Computed values

At the one-shot HSE06 on r2SCAN+rVV10 orbitals and geometries level, an unsupported (010) thin film of polar orthorhombic HfO2 (space group Pmn21) with a thickness of 6 metal-atom layers (Miller indices referred to a 3.4 × 5.1 × 3.8 Å cell, 1 H2O adsorbed per 26 Å² surface cell on each side) (remark: this method missed its lab check; sensitive to the arrangement of H; the k-mesh can miss a band edge) shows a depth of the bulk valence band maximum below the average of the two surface vacuum levels of 7.56 eV.
According to r2SCAN+rVV10, an m-Hf0.5Zr0.5O2 (110) slab in vacuum (P21/c, 8 cation layers) (cations ordered in alternating Hf and Zr planes, 3 HCl per surface, in-plane cell area 38 Å²) (remark: not checked against measurements; sensitive to the arrangement of H; the k-mesh can miss a band edge) has an ionization energy (IE) on the side with the higher vacuum energy of 8.15 eV, a surface ionization potential on the side where the vacuum level lies lower of 8.02 eV, an electron affinity (E_vac − E_C), higher-E_vac face of 4.38 eV, an electron affinity E_ea of the termination with the lower vacuum energy of 4.24 eV and a computed band-gap energy (counting any surface states) of 3.78 eV.
At the r2SCAN+rVV10 level, an m-Hf0.5Zr0.5O2 (-111) slab in vacuum (P21/c, 6 cation layers) (Hf and Zr in alternate planes, with 2 H2O taken up on each face, doped with 1 La for Hf and 1 interstitial H per 44 Å² cell, dopants in the second cation layer at the face with the higher vacuum level before doping) (remark: not checked against measurements; sensitive to the arrangement of H; the k-mesh can miss a band edge) shows an IE on the side of the slab with the higher vacuum level before doping of 6.69 eV, an I_P at the lower-vacuum-level face (pre-doping) of 6.43 eV, a χ at the face whose vacuum level was higher before doping of 2.45 eV, an E_A at the face with the lower vacuum level prior to doping of 2.18 eV and a computed band-gap energy (counting any surface states) of 4.25 eV.
At the r2SCAN+rVV10 level, an unsupported orthorhombic GeO2(110) film (α-PbO2 type, Pbcn, 4 cation layers) (Miller indices referred to a 4.3 × 5.3 × 4.8 Å cell, 2 HF adsorbed per 33 Å² surface cell on each side) (remark: not checked against measurements; sensitive to the arrangement of H; the k-mesh can miss a band edge) shows an ionisation energy I (mean of top and bottom faces) of 8.75 eV, an electron affinity E_vac − E_C (avg. of both sides) of 5.39 eV and a computed band-gap energy (counting any surface states) of 3.36 eV.
According to one-shot HSE06 on r2SCAN+rVV10 orbitals and geometries, an m-Hf0.5Zr0.5O2 (111) slab in vacuum (P21/c, 6 cation layers) (plane-by-plane Hf–Zr alternation, no passivation, Sr_Hf ×1 and V_O ×1 per 49 Å², dopants in the second cation plane) (remark: not checked against measurements; the k-mesh can miss a band edge) has a depth of the valence band maximum below the vacuum level of the face near the dopants of 7.33 eV, an ionisation potential of the surface furthest from the dopants of 7.68 eV, a χ (dopant-side surface) of 2.25 eV, an electron affinity (EA) at the face farther from the dopants of 2.60 eV and a computed band-gap energy (counting any surface states) of 5.08 eV.
At the one-shot HSE06 on r2SCAN+rVV10 orbitals and geometries level, a freestanding (210)-oriented brookite (Pbca) TiO2 film 4 cation layers thick (Miller indices referred to a 9.2 × 5.4 × 5.1 Å cell, 4 H2O adsorbed per 73 Å² surface cell on each side) (remark: this method missed its lab check; sensitive to the arrangement of H; the k-mesh can miss a band edge) shows an ionization energy from the bulk VBM at the surface with the higher vacuum level of 8.07 eV and a depth of the bulk valence band maximum below the lower of the two surface vacuum levels of 7.69 eV.
At the one-shot HSE06 on r2SCAN+rVV10 orbitals and geometries level, an unsupported 12-cation-layer ZrO2 (201) slab cleaved from the antipolar Pbca phase (indexing cell: 10.1 × 5.3 × 5.1 Å, adsorbates: none) (remark: this method missed its lab check; the k-mesh can miss a band edge) shows a depth of the bulk valence band maximum below the average of the two surface vacuum levels of 7.06 eV.
At the r2SCAN+rVV10 level, an m-ZrO2 (-111) slab in vacuum (P21/c, 6 cation layers) (2×1 cell, bare, 2 Al_Zr + 1 V_O per 89 Å² cell, dopants in the second cation layer) (remark: not checked against measurements; the k-mesh can miss a band edge) shows a depth of the valence band maximum below the vacuum level of the face near the dopants of 6.65 eV, an ionisation potential of the surface furthest from the dopants of 6.85 eV, a χ (dopant-side surface) of 2.74 eV, an electron affinity (EA) at the face farther from the dopants of 2.95 eV and a computed band-gap energy (counting any surface states) of 3.91 eV.